{"formula": "SiO₂", "sg": "No. 12", "case": "(130) facet, O termination above Si, from the bulk band edges", "lab value": "SiO2 (phase not stated): electron affinity 0.9 eV", "xc": "r²SCAN", "electron affinity [eV]": 2.03}
{"formula": "TeSeO", "sg": "No. 11", "case": "(100) facet, Se termination above O, from the bulk band edges", "xc": "r2SCAN+rVV10", "electron affinity [eV]": 4.30}